* PdSnF8 (space group C2): DFT (r2SCAN) ρ 4.89 g/cm³, signed distance to the hull of all other phases (positive above) 35 meV per atom, crystal binding energy relative to isolated atoms 3.40 eV/atom
* AgNi(HF2)F4 (space group P-1, triclinic): r2SCAN+U maximum local moment m_max 1.71 μB, saturation magnetisation μ_0M_s 0.00 T, ferromagnetic stabilization energy relative to the lowest competing magnetic order -3 meV per magnetic atom
* SrCa(CO3)2 (space group R-3, rhombohedral): DFT (r2SCAN) elastic shear modulus 27 GPa, elastic modulus 72 GPa
* CeMgSi2Te6 (space group R3, rhombohedral): DFT (r2SCAN) magnetic moment per atom 0.0 μB per atom
* Mg2RhB2 (space group Cmmm): DFT (r2SCAN) formation energy -0.2 eV/atom
* CdB2O4 (space group C2/c, monoclinic): DFT (r2SCAN) ρ 4.44 g/cm³, signed distance to the hull of all other phases (positive above) 36 meV per atom, crystal binding energy relative to isolated atoms 5.77 eV/atom
* NpIr2Si2 (neptunium iridium silicide) (space group P4/nmm, tetragonal): DFT (r2SCAN) maximum local moment m_max 3.58 μB, saturation magnetisation μ_0M_s 0.00 T, abs(P(E_F)) 0.0 %, ferromagnetic stabilization energy relative to the lowest competing magnetic order -19 meV per magnetic atom
* PdSiS3 (space group C2/m, monoclinic): optB86b-vdW magnetic moment per atom 0.0 μB per atom
* KMn4Sb2As (space group P4/mmm, tetragonal): DFT-PBE maximum local moment m_max 3.47 μB, saturation magnetisation μ_0M_s 0.00 T, abs(P(E_F)) 0.0 %, ferromagnetic stabilization energy relative to the lowest competing magnetic order -87 meV per magnetic atom
* KSn2P2 (potassium tin phosphide) (space group P63/mmc, hexagonal): DFT (r2SCAN) cell volume per atom 26 Å3/atom
* Ta4AlC3 (tantalum aluminum carbide) (space group P63/mmc, hexagonal): r2SCAN+rVV10 ρ 12.86 g/cm³, signed distance to the hull of all other phases (positive above) 4 meV per atom, crystal binding energy relative to isolated atoms 8.21 eV/atom, Fermi-level density of states 0.35 per eV per atom [experimental value: density 12.92 g/cm³ (α, theoretical density from lattice parameters)]
* LuMnFe2 (space group R3m): DFT (r2SCAN) ρ 9.16 g/cm³, signed distance to the hull of all other phases (positive above) 101 meV per atom, crystal binding energy relative to isolated atoms 4.21 eV/atom, Fermi-level density of states 0.72 per eV per atom
* Lu-Ni compound Lu5Ni13 (space group R-3m, rhombohedral): DFT-PBE cell volume per atom 14 Å3/atom
* AgCrF7 (silver chromium fluoride) (space group Imma, orthorhombic): r2SCAN+U calculated bandgap 0.7 eV
* demicheleite-(Cl) (BiSCl): r2SCAN+D4 ρ 5.87 g/cm³, signed distance to the hull of all other phases (positive above) -36 meV per atom [experimental value: density 6.04 g/cm³ (298 K, X-ray)]
* Li2MgI4 (lithium magnesium iodide) (space group I-42m, tetragonal): hybrid DFT (HSE06) calculated minimum direct band gap 4.97 eV
* Fe2Ni3Si (iron nickel silicide) (space group R-3m, rhombohedral): DFT (r2SCAN) cell volume per atom 11 Å3/atom
* LiCaAlF6 (lithium calcium aluminum fluoride) (space group R3, rhombohedral): DFT (r2SCAN) high-frequency dielectric constant ε_∞ (r2SCAN) 1.93
* CeRuRh2B (space group P4/mmm): DFT (r2SCAN) cell volume per atom 15 Å3/atom
* LiBa2OsO6 (space group Fm-3m), element: Os: PBEsol+U+V average linear-response Hubbard U 4.76 eV, average intersite interaction V with the ligands from linear-response theory 1.21 eV, PBEsol+U+V d-orbital weight at the VBM 30 %
* Li4AgSbS4 (space group P21/m): DFT (r2SCAN) formation energy -1.0 eV/atom
* NiTi2N3 (nickel titanium nitride) (space group P-3m1, trigonal): r2SCAN+rVV10 magnetic moment per atom 0.0 μB per atom
* CaIr2P2 (calcium iridium phosphide) (space group P3221, trigonal): DFT (r2SCAN) ρ 9.07 g/cm³, crystal binding energy relative to isolated atoms 5.64 eV/atom
* ZnCoCr4O8 (zinc cobalt chromium oxide) (space group F-43m, cubic): r2SCAN+U cell volume per atom 10 Å3/atom
* KOs2O5F (space group I41md, tetragonal), element: Os: r2SCAN+U+V (U and V by linear response) band gap calculated with r²SCAN+U+V 2.17 eV
* NiScO2 (space group R-3m): r2SCAN+U cell volume per atom 13 Å3/atom
* NiS2 (nickel sulfide) (space group P21/c, monoclinic): DFT-PBE calculated minimum direct band gap 0.92 eV
* Fe-Al compound FeAl3 (space group P42/mnm, tetragonal): DFT (r2SCAN) ρ 3.73 g/cm³, signed distance to the hull of all other phases (positive above) 18 meV per atom, crystal binding energy relative to isolated atoms 4.07 eV/atom [experimental value: FeAl3 (C2/m): density 3.89 g/cm³]
* TaSbO3 (space group C2/m): r2SCAN+D4 cell volume per atom 17 Å3/atom
* LaNiO2 (lanthanum nickel oxide) (space group C2/m, monoclinic): r2SCAN+U ρ 5.26 g/cm³
* CsLuCuSe3 (space group Cmcm): r2SCAN+rVV10 (remark: the magnetic order is undecided) maximum local moment m_max 0.10 μB, saturation magnetisation μ_0M_s 0.02 T, abs(P(E_F)) 22 %, ferromagnetic stabilization energy relative to the lowest competing magnetic order 3 meV per magnetic atom
* Pd-Pt-Be compound PdPtBe2 (space group P21, monoclinic): DFT (r2SCAN) formation energy -0.6 eV/atom